Simulation summary

gaseous GaF3(SMe2)⁻ (doublet, in loosely held pieces, anion of: (dimethyl sulfide)trifluorogallium) was studied in ωB97X-D3(BJ), where its shortest Ga–F distance equals 1.803 Å and its distance between the gallium and sulfur atoms equals 2.244 Å.
gaseous GaF3(SMe2) (name: (dimethyl sulfide)trifluorogallium) was studied in ωB97X-D3(BJ), where its minimum Ga–F distance between central atom and ligand equals 1.759 Å, its center-to-ligand d_max(Ga–F) equals 1.773 Å, its distance between the gallium and sulfur atoms equals 2.375 Å, its narrowest F–Ga–F angle equals 114 °, its maximum F–Ga–F valence angle equals 120 ° and its smallest angle between Ga–F and Ga–S bonds at the same Ga atom equals 99 °.